First-principles data

| Formula | Symmetry | System | Theory | Remark | Result |
|---|---|---|---|---|---|
| Si(100)-(2×1) surface with all dimers doubly occupied by Cl (one per dimer atom) | - | recoil ejection of Cl from the surface, outermost Cl coordinated to 1 Si of the surface, one run after a 5.107 eV kick straight out along the normal, lateral cell area 1.18 nm², 0 K | r2SCAN molecular dynamics | - | site-projected magnetic moment of the Cl (atomic spheres) at 10.14 fs 0.00 Bohr magnetons; site-projected magnetic moment of the Cl (atomic spheres) at 22.52 fs 0.00 Bohr magnetons; site-projected magnetic moment of the Cl (atomic spheres) at 38.04 fs 0.00 Bohr magnetons; site-projected magnetic moment of the Cl (atomic spheres) at 58.66 fs 0.41 Bohr magnetons; site-projected magnetic moment of the Cl (atomic spheres) at 82.51 fs 0.50 Bohr magnetons |
| hydroxylated (-111) surface of monoclinic ZrO2 with 4.5 bridging OH groups per nm² | - | band of the bend of OH bonded to two Zr (the lower in wavenumber of 2 such; one mode per cell) at the reacting site before the step O-H* + MoO2Cl2 → O-MoO2Cl* + HCl, 1.3 nm² surface cell | PBEsol | not checked against measurements; rough, from few k-points | IR intensity per cell summed over both in-plane directions 27 km/mol |
| gas-phase reaction MoO2I2 → MoO2I + I | - | - | r2SCAN-D4//PBE0-D3(BJ) | not checked against measurements | heat of reaction, ΔH, at 298 K 292.5 kJ mol⁻¹ |
| ML GeS (structure type: SnS) | - | -2% zigzag strain, transverse lattice parameter fixed, optimized from a polar starting geometry | r2SCAN | not checked against measurements | σ_armchair (2D, tension positive) -0.34 N/m; 2D stress in the zigzag direction (tensile positive) -1.13 N/m |
| Ta-site Ru in amorphous Ru50Ta50 | - | averaged over the different sites | PBEsol on r2SCAN geometries | not checked against measurements; a learned potential made the glass; only 2 sites gave a value | E_sub with μ_Ru and μ_Ta set to the bulk elements 0.34 eV |
| amorphous Si3N4 with 4.3 NH2 and 4.3 NH per nm² | - | reaction [C11H19O2]* + Ru(EtCp)2 → EtCp* + [C11H19O2]Ru(EtCp) (Ru(EtCp)2 = bis(ethylcyclopentadienyl)ruthenium) at a full inhibitor layer of 2,2,6,6-tetramethyl-3,5-heptanedione (enol) (bound by Hthd + NH2* → C11H19O2* + NH3; 1.7 per nm²), less one molecule per cell,, 1.16 nm² cell | r2SCAN+rVV10 | not checked against measurements; from a constrained structure, not a true saddle; its edge-sharing tetrahedra may be unusually reactive; one patch of a glass that a learned potential made; the reference layer relaxed to a lower form; the slab has a lower form | TS energy relative to separated reactants 6.50 eV |
| atomic H adsorbed on bare bixbyite Y2O3(111) | - | coverage 0.52 per nm² | r2SCAN+rVV10 | - | q_ads (Bader, net) 0.57 e; VL shift upon adsorption 0.14 eV; modulus of the adsorbate's Hirshfeld-projected spin magnetic moment 0.01 Bohr magnetons |
| amorphous 2:2:1 indium-gallium-zinc oxide | - | H atom (of a hydroxyl; nearest O at 0.969 and 2.12 Å; its O has Zn at 2.07 Å (which has 4 O), In at 2.22 Å (5 O), In at 2.32 Å (6 O)) at interstitial H (charge -1; as a hydroxyl; nearest metals Zn at 2.4 Å, Zn at 2.5 Å, In at 2.8 Å, In at 2.9 Å and In at 2.9 Å) | LAK on r2SCAN geometries | such values missed their lab check, which had only other elements; a learned potential made the glass; metals trap two of the electrons, and in HSE06 such forms are almost never as stable as charge +1; includes a lasting rearrangement of the glass | ²H quadrupole coupling constant C_Q 0.286 MHz; asymmetry parameter of the nuclear quadrupole interaction 0.05 |
| Cu | No. 225 | (111) cleavage through a layer of substitutional Ta on Cu sites, Γ_Ta = 4.52 nm⁻² (1 per 4 primitive 2D cells), cell charge q = 0, cleavage between atomic planes spaced by 2.06 Å, pre-cleavage state with Ta in the host | r2SCAN | - | partial charge on tantalum from Bader analysis 1.10 e; d_min(Ta-Cu) 2.527 Å; dilation normal to the plane of the sheet 0.21 Å |
| the reaction CCHCHCCHC* → CHCCHCHC* + C* on Rh(111) precovered with 6.0 O per nm² | - | 1.01 nm² cell | r2SCAN+rVV10//rev-vdW-DF2 | the same calculation in rev-vdW-DF2 missed its lab check on clean surfaces' barriers; the layer rearranges into a higher form than its reference, and a lower one may exist; the slab's lower magnetic state isn't used | forward activation barrier from the adsorbed reactant 1.40 eV; reverse activation energy relative to the separately adsorbed products 1.16 eV; ΔETS relative to the clean surface (gas-phase reference for both) 1.23 eV |
| N vacancy near the SiO2/GaN interface, polar faces of GaN | - | 3.9 Å into the GaN from interface 1, the Ga face, (0001), of GaN against SiO2, at a site bonded to 4 Ga, Fermi level at the VBM of GaN, against N2 molecules | HISS | one site in one model; not converged with the cell's size; not checked against measurements | E_form(q = +3) -0.74 eV |
| gaseous Cr(CO)4⁺ | - | sextet, cation of: tetracarbonylchromium | ωB97X-D3(BJ) | a ground state's spin is unsure | Cr partial atomic charge (Hirshfeld) 0.38 e; Hirshfeld group charge per coordinated carbonyl 0.15 e; Hirshfeld spin density on Cr 4.23; Hirshfeld spin per CO 0.19 |